Calculated properties

* first intermediate on the reaction profile for Y-O bond breaking in water with HF as the etchant (Y₂O₃ represented by the YCl₂(H₂O)-OY(OH)₂(H₂O) cluster), 3 further explicit waters, etchant at 1 mol/L, a path on which the metal first binds the new group; at this point: with the bond whole and a new group other than water on the metal: B3LYP-D4/C-PCM Y–O_LG distance (LG: leaving group) 2.292 angstrom, Y-F bond length (entering group) 2.151 angstrom, angle between the newly bound group and the leaving group at the reaction center 87 deg
* gaseous Y(thd)3, thd: 2,2,6,6-tetramethyl-3,5-heptanedionato: PBE0-D3(BJ) Y-O internuclear separation (center-ligand) 2.232 angstrom, intrinsic atomic orbital charge on the central Y 1.43 e, atoms-in-molecules (AIM) charge of the central Y atom 2.34 e